Simulation summary

Calculations on an O atom (bonded to 1 Ga and 2 Zn; 2.87 Å from the defect) at interstitial H (charge -1; as a hydroxyl; nearest metals Ga at 2.4 Å, In at 2.6 Å, Ga at 2.7 Å, Ga at 2.9 Å and Zn at 3.1 Å) in a-InGaZnO$_{4}$ (cooling rate 3 K/ps) with r²SCAN (remark: such values missed their lab check; a learned potential made the glass; metals trap two of the electrons, and in HSE06 such forms are almost never as stable as charge +1) yield a nuclear quadrupole coupling constant C_Q of ¹⁷O of 4.04 MHz and a η (EFG) of 0.18.